tetragonal MnCo4Al5 (P4/mmm, no. 123) was studied in MACE-MPA-0 (machine-learned potential), where its formation enthalpy equals -0.54 eV atom⁻¹.
Within hybrid DFT (HSE06), Ag replacing Zn (site 1 of 3) in tetragonal CaZn11 (I4_1/amd, no. 141) (1 in 22) is found to have a mean density of states in a window of roughly ±0.4 eV centred on E_F of 0.185 states/eV per atom.
Within DFT (r2SCAN), the neutral O vacancy in cubic BaSrMgTaO6 (F-43m, no. 216) (40-atom cell) is found to have an avg. 1NN radial relaxation around the defect (+ outward, − inward) of 0.139 Å and a greatest distance moved by any host atom of 0.252 Å.
Within MS-PBEl, the tetragonal TaNb2(001) surface (I4/mmm, no. 139) (4.9 Å film) is found to have a mean density of states in a window of roughly ±0.2 eV centred on E_F of 0.926 states/eV per atom.
the monoclinic Cu2SiTe3(010) surface (Cc, no. 9) (12.5 Å film) was studied in HISS (remark: doubtful: it includes the strain energy of another functional's geometry), where its E_surf equals 0.59 J m-2.
Within HSE06+D3(BJ), Sn substituting for Te (site 3 of 3) in monoclinic GaTe (C2/m) (1 in 18) (remark: doubtful: it includes the strain energy of another functional's geometry) is found to have a substitution energy E_sub of 2.42 eV.
I replacing S (4-fold site) in hexagonal V3S4 (trivanadium tetrasulfide) (P6_3/m, no. 176) (1 in 16) was studied in DFT (PBEsol), where its mean density of states in a window of roughly ±0.4 eV centred on E_F equals 0.568 states/eV per atom.
Within rMS-RPBEl, the monoclinic In6P2As3Sb(110) surface (P2/m, no. 10) (10.3 Å film) is found to have a mean density of states in a window of roughly ±0.2 eV centred on E_F of 0.243 states/eV per atom.
A neutral In vacancy (next to 4 Sb) in In3Al3PSb5 (P3m1) (36-atom cell, from the pure elements) was studied in SOGGA (remark: doubtful), where its defect formation enthalpy ΔH_f equals 1.58 eV.
Within DFT (PBEsol), a neutral Br interstitial in cubic Cs2NaAsBr6 (Fm-3m, no. 225) (30-atom cell) is found to have a greatest distance moved by any host atom of 1.094 Å.
Within DFT (r2SCAN), the (11-20) surface plane of rhombohedral SrZnO2 (strontium zinc oxide) (R-3m, no. 166) (5.7 Å film) is found to have an ionization potential (IP) of 4.51 eV.
the hexagonal Ti2PdN(11-20) surface (P6_3/mmc, no. 194) (7.4 Å film) was studied in PET-MAD-S 1.6 (machine-learned potential), where its E_surf equals 2.38 J m-2.